| crystal | symmetry | system | method | shortest Na–Si bond length, q = +1 [angstrom] | displacement of Na from the lattice site in charge state +1 [angstrom] | shortest Na–Si bond length, q = 0 [angstrom] | displacement of Na from the lattice site in charge state 0 [angstrom] |
|---|---|---|---|---|---|---|---|
| zinc blende Ge0.5Si0.5 | F-43m, no. 216 | sodium incorporated on the germanium sublattice (Na_Ge) | DD-RSH-CAM | 2.79 | 1.03 | 2.79 | 1.07 |